Simulation summary

amorphous InGaZnO4 (cooled at 3 K/ps), O atom (bonded to 1 Ga and 2 Zn at 1.80 to 1.95 Å), defect-free, quenched sample 1 by HSE06 on r²SCAN geometries (remark: such values missed their lab check; a learned potential made the glass) → ¹⁷O quadrupolar coupling constant C_Q 2.88 MHz
non-crystalline In-Ga oxide of metal composition In:Ga = 3:1, O atom (bonded to 3 In and 1 Ga; 3.77 Å from the defect) at interstitial H (charge -1; as a hydroxyl; nearest metals In at 2.6 Å, In at 2.8 Å, In at 2.8 Å, In at 2.9 Å and Ga at 3.0 Å) by HSE06 on r²SCAN geometries (remark: such values missed their lab check; a learned potential made the glass; the structure isn't a minimum in HSE06; it may ionize in a larger cell; metals trap two of the electrons, and in HSE06 such forms are almost never as stable as charge +1; includes a lasting rearrangement of the glass) → ¹⁷O quadrupolar coupling constant C_Q -2.90 MHz
a-InGaZnO (In:Ga:Zn = 1:3:2), O atom (neighbours Ga at 1.86 Å (which has 4 O), Ga at 1.92 Å (4 O), Ga at 1.95 Å (3 O); 2.98 Å from the defect) at an O vacancy (charge 0; the missing O was bonded to 2 Ga and 1 Zn; nearest metals Ga at 1.6 Å, Ga at 1.7 Å, Zn at 1.8 Å, Ga at 3.7 Å and Zn at 3.9 Å) by HSE06 on r²SCAN geometries (remark: such values missed their lab check; a learned potential made the glass) → ¹⁷O quadrupolar coupling constant C_Q 6.01 MHz, quadrupolar asymmetry parameter ηQ 0.22
non-crystalline In-Ga oxide of metal composition In:Ga = 1:1, O atom (bonded to 2 In and 1 Ga; 3.60 Å from the defect) at interstitial H (charge -1; as a hydroxyl; nearest metals Ga at 2.6 Å, In at 2.6 Å, In at 2.6 Å, In at 2.7 Å and In at 3.2 Å) by r2SCAN meta-GGA (remark: such values missed their lab check; a learned potential made the glass; it may ionize in a larger cell; metals trap two of the electrons, and in HSE06 such forms are almost never as stable as charge +1) → ¹⁷O quadrupolar coupling constant C_Q 6.12 MHz, quadrupolar asymmetry parameter ηQ 0.23
non-crystalline Ga-Zn oxide of metal composition Ga:Zn = 1:1, O atom (bonded to 2 Ga and 1 Zn; 2.79 Å from the defect) at an O vacancy holding one H (charge -1; as H on metal; the missing O was bonded to 2 Ga and 2 Zn; nearest metals Ga at 1.3 Å, Zn at 1.8 Å, Zn at 2.1 Å, Zn at 3.2 Å and Zn at 3.4 Å) by LAK on r²SCAN geometries (remark: such values missed their lab check; a learned potential made the glass; metals trap two of the electrons, and in HSE06 such forms are almost never as stable as charge +1; the sign means little, as η is near 1) → ¹⁷O quadrupolar coupling constant C_Q 4.46 MHz
a-InGaZnO (In:Ga:Zn = 2:2:1), O atom (bonded to 1 In, 1 Ga and 1 Zn at 1.80 to 2.09 Å) (the higher in coupling of 2 such), quenched, defect-free, sample ID 4 by LAK on r²SCAN geometries (remark: such values missed their lab check; a learned potential made the glass) → ¹⁷O quadrupolar coupling constant C_Q 4.41 MHz
amorphous In-Ga-Zn oxide (In:Ga:Zn = 5:1:3), O atom (bonded to 2 In and 1 Zn; 3.96 Å from the defect) at interstitial H (charge -1; as H on metal; nearest metals In at 2.0 Å, In at 2.0 Å, Zn at 2.4 Å, Zn at 2.8 Å and In at 3.6 Å) by HSE06 on r²SCAN geometries (remark: such values missed their lab check; a learned potential made the glass; usually not the lowest form at this charge) → ¹⁷O quadrupolar coupling constant C_Q 4.78 MHz
amorphous In2O3, O atom (bonded to 4 In at 2.13 to 2.34 Å), defect-free, quenched sample 1 by HSE06 on r²SCAN geometries (remark: such values missed their lab check; a learned potential made the glass) → ¹⁷O quadrupolar coupling constant C_Q -2.16 MHz
non-crystalline In-Zn oxide of metal composition In:Zn = 1:3, O atom (of a hydroxyl; neighbours Zn at 1.96 Å (which has 4 O), In at 2.13 Å (6 O); H at 0.966 Å; 0.97 Å from the defect) at interstitial H (charge -1; as a hydroxyl; nearest metals Zn at 2.4 Å, In at 2.5 Å, Zn at 2.6 Å, In at 2.6 Å and Zn at 2.8 Å) by r2SCAN meta-GGA (remark: such values missed their lab check; a learned potential made the glass; metals trap two of the electrons, and in HSE06 such forms are almost never as stable as charge +1; includes a lasting rearrangement of the glass) → ¹⁷O quadrupolar coupling constant C_Q -6.37 MHz, quadrupolar asymmetry parameter ηQ 0.80
a-InGaZnO (In:Ga:Zn = 1:3:6), O atom (bonded to 2 Ga and 1 Zn; 3.93 Å from the defect) at an O vacancy holding one H (charge +1; as H on metal; the missing O was bonded to 2 Ga and 1 Zn; nearest metals Ga at 1.8 Å, Zn at 2.3 Å, Ga at 2.3 Å, Zn at 3.1 Å and Ga at 3.1 Å) by HSE06 on r²SCAN geometries (remark: such values missed their lab check; a learned potential made the glass) → ¹⁷O quadrupolar coupling constant C_Q 5.96 MHz
a-InGaZnO (In:Ga:Zn = 2:1:2), O atom (bonded to 2 In and 1 Zn; 1.61 Å from the defect) at an O vacancy holding two H (charge +2; as one H on metal and a hydroxyl; the missing O was bonded to 2 In and 2 Zn; nearest metals In at 2.2 Å, In at 2.6 Å, Zn at 2.7 Å, Zn at 3.0 Å and In at 3.8 Å) by HSE06 on r²SCAN geometries (remark: such values missed their lab check; a learned potential made the glass; the structure isn't a minimum in HSE06) → ¹⁷O quadrupolar coupling constant C_Q 4.37 MHz
a-InGaZnO (In:Ga:Zn = 3:1:1), O atom (bonded to 1 In, 1 Ga and 1 Zn; 3.30 Å from the defect) at an O vacancy holding one H (charge -1; as H on metal; the missing O was bonded to 2 In and 2 Zn; nearest metals Zn at 2.0 Å, In at 2.3 Å, In at 2.4 Å, Ga at 2.5 Å and Zn at 2.6 Å) by LAK on r²SCAN geometries (remark: such values missed their lab check; a learned potential made the glass; it may ionize in a larger cell; metals trap two of the electrons, and in HSE06 such forms are almost never as stable as charge +1) → ¹⁷O quadrupolar coupling constant C_Q 3.98 MHz
amorphous Ga-Zn oxide (Ga:Zn = 1:2), O atom (bonded to 3 Zn; 3.76 Å from the defect) at an O vacancy holding two H (charge +2; as one H on metal and a hydroxyl; the missing O was bonded to 1 Ga and 3 Zn; nearest metals Ga at 1.9 Å, Zn at 1.9 Å, Zn at 2.1 Å, Zn at 2.8 Å and Zn at 3.3 Å) by r2SCAN meta-GGA (remark: such values missed their lab check; a learned potential made the glass) → ¹⁷O quadrupolar coupling constant C_Q 3.80 MHz, quadrupolar asymmetry parameter ηQ 0.32
a-InGaZnO (In:Ga:Zn = 1:4:1), O atom (bonded to 3 Ga; 3.47 Å from the defect) at an O vacancy holding one H (charge +1; as H on metal; the missing O was bonded to 1 In and 2 Ga; nearest metals Ga at 1.9 Å, In at 2.5 Å, Ga at 2.9 Å, Ga at 2.9 Å and Ga at 3.3 Å) by r2SCAN meta-GGA (remark: such values missed their lab check; a learned potential made the glass) → ¹⁷O quadrupolar coupling constant C_Q 4.97 MHz, quadrupolar asymmetry parameter ηQ 0.51